- C on Si's site with added F near the interface of nitrided SiO2 on the polar faces of 4H-SiC, 5.8 Å into the 4H-SiC from interface 1, the Si face, (0001), of 4H-SiC against nitrided SiO2: DFT-HSE06 (remark: one site in one model; not checked against measurements) energy of the passivation reaction with atoms taken from or returned to F2 molecules, for a Fermi level in the middle of the 4H-SiC band gap (negative when exothermic) 0.95 eV, energy of passivation by HF with release of 1/2 H2 (exothermic if negative), Fermi level at mid-gap of 4H-SiC 3.85 eV
- an O vacancy with added F near the interface of amorphous ZrO2 on amorphous Al2O3, 5.2 Å into the amorphous Al2O3 from interface 1: HISS (remark: one site in one model; a nearby site is lower; a lower state of another sort isn't counted; a lower structure may be missing; not checked against measurements) energy of reaction for passivation, atoms referenced to F2 molecules, Fermi energy at midgap of a-ZrO2 (negative = exothermic) -6.32 eV, ΔE of the reaction defect + HF → passivated defect + 1/2 H2 at EF = midgap of amorphous ZrO2 (ΔE < 0 exothermic) -3.28 eV
- an O vacancy with added 2 F near the interface of monoclinic HfO2(001) on amorphous SiO2, 0.6 Å into the amorphous SiO2 from interface 1: HISS (remark: one site in one model; not checked against measurements) passivation reaction energy (negative if exothermic) exchanging atoms with F2 molecules (Fermi level at mid-gap of monoclinic HfO2) -6.91 eV, passivation reaction energy (negative if exothermic) from 2 HF, releasing H2 (Fermi level at mid-gap of monoclinic HfO2) -0.82 eV
- Si DB (O_3 back-bonds) with added F, SiO2/Si(110) interface model 2, 3.5 Å into the amorphous SiO2 from interface 1: HISS (remark: one site in one model; the site was built around H, so may be tight; a lower structure may be missing; not checked against measurements) passivation reaction energy ΔEr (products minus reactants, F2 molecules as the atom reservoir, EF at mid-gap of Si) -5.93 eV, reaction energy for passivation by HF with release of 1/2 H2 (EF at Si mid-gap, negative = exothermic) -2.89 eV